ZnMg₂N₂ (space group I4/mmm) was studied in HSE06 hybrid DFT, where its κph at room temperature along the most thermally conductive direction, from the BTE at the HSE06 level equals 19.04 W m-1 K-1.